DFT results

[r2SCAN] HfPb₂ (P4/nmm), lattice parameters set to HfSb₂ values: minimum optical phonon frequency ω_min at the Γ point (imaginary modes negative) = 30.45 1/cm